WAlO4 (#65), (001)-plane biaxial strain: +2%, cell clamped out of plane
functional: DFT-LDA
density of states within about 0.2 eV of the Fermi energy: 0.236 states/eV per atom
strain energy: 14.40 meV/atom
⟨σ∥⟩ (tension positive): 11.79 GPa

Sc4CNO2 (#139)
functional: WC
density of states within about 0.2 eV of the Fermi energy: 0.190 states/eV per atom

VAu (Pmma)
functional: r2SCAN meta-GGA
density of states within about 0.2 eV of the Fermi energy: 0.984 states/eV per atom
⟨vF⟩: 2.871 10⁵ m/s

TiPdGe (#189), ε_[11-20] = +1%, uniaxial
functional: rev-vdW-DF2
density of states within about 0.2 eV of the Fermi energy: 0.510 states/eV per atom
strain energy: 0.548 meV/atom
uniaxial normal stress (compression negative): 1.349 GPa

InGa2PBi2 (P3m1)
functional: DFT-LDA
density of states within about 0.2 eV of the Fermi energy: 0.128 states/eV per atom

Rh2Ga2Ge (#164), in the Co2Ga2Ge lattice
functional: TM
density of states within about 0.2 eV of the Fermi energy: 0.344 states/eV per atom

Ba2Pd3Ga (Pmm2)
functional: DFT (PBEsol)
density of states within about 0.2 eV of the Fermi energy: 0.467 states/eV per atom
G_VRH: 18.84 GPa
Hill Young's modulus EH: 50.95 GPa
Hill-averaged Poisson ratio: 0.352
aggregate compressional wave velocity VP: 3.372 km s⁻¹
transverse sound velocity vt of the polycrystalline aggregate: 1.612 km s⁻¹

VRh (Cmmm), +4.5% biaxial strain in the (100) plane
functional: DFT (PBEsol)
density of states within about 0.2 eV of the Fermi energy: 0.821 states/eV per atom
⟨vF⟩: 2.378 10⁵ m/s
strain energy: 51.42 meV/atom
⟨σ∥⟩ (tension positive): 13.61 GPa

HfFe5 (#65)
functional: PBEsol+SOC
density of states within about 0.2 eV of the Fermi energy: 0.628 states/eV per atom
highest spin magnetic moment among all atomic sites: 2.330 Bohr magnetons
highest atom-resolved orbital moment mL in absolute value: 0.073 Bohr magnetons

In2GaTe2Se (#164), +1.5% (11-20) biaxial strain
functional: r2SCAN+SOC
remark: doubtful
density of states within about 0.2 eV of the Fermi energy: 0.411 states/eV per atom

ZnRh2Ga (#225)
functional: MS2
density of states within about 0.2 eV of the Fermi energy: 0.265 states/eV per atom
⟨vF⟩: 8.151 10⁵ m/s

β-nickel monoaluminide
functional: MVS
density of states within about 0.2 eV of the Fermi energy: 0.407 states/eV per atom
⟨vF⟩: 7.056 10⁵ m/s

PdAg5 (Cmmm)
functional: DFT (PBEsol)
density of states within about 0.2 eV of the Fermi energy: 0.268 states/eV per atom

Sc2FeCuCo4C2 (I4/mmm)
functional: WC
density of states within about 0.2 eV of the Fermi energy: 0.614 states/eV per atom

AgCuZnAl (P4mm)
functional: MS-PBEl
density of states within about 0.2 eV of the Fermi energy: 0.181 states/eV per atom
⟨vF⟩: 11.56 10⁵ m/s

PbSi4C (#44), ε_[010] = -1.2%, uniaxial
functional: HSE06 hybrid DFT
density of states within about 0.2 eV of the Fermi energy: 0.222 states/eV per atom
strain energy: 0.980 meV/atom
uniaxial normal stress (compression negative): -1.522 GPa